Simulation summary

According to r2SCAN+rVV10, the reaction SiCl4(g) + H* → SiCl3* + HCl(g) (exchange with a surface group; the two bonds swap partners) at a surface Si atom on Si(001)-(2×1)-H surface (2.36 nm² cell) has a TS distance between the two Si atoms that become bonded of 2.78 Å, a transition-state interatomic distance of the Cl–H bond made in the reaction of 1.97 Å, a R(Si-Cl) in the transition-state geometry, bond broken of 3.02 Å, a R(Si-H) in the transition-state geometry, bond broken of 1.76 Å and a lower bound on the imaginary frequency of the transition state of 452 cm⁻¹.